Calculated properties

| formula | space group | method | ΔH$_{f}$ [eV per atom] |
|---|---|---|---|
| La2Hf2O5Se2 | I4/mmm | OFR2 | -3.25 |